Simulation summary

* zinc-blende GaP (space group F-43m), Cd on Ga's site next to Zn on Ga's site, charge -1, spin 1/2, about Cs symmetry, nucleus: P with 3 Ga at 2.34 to 2.36 Å and 1 Zn at 2.39 Å, 3.69 Å from the atom with the most spin: HSE06 (remark: the isotropic part lacks core polarization) isotropic ³¹P hyperfine coupling constant 90.3 MHz, ³¹P anisotropic hyperfine coupling constant b (A∥ = a + 2b) 46.9 MHz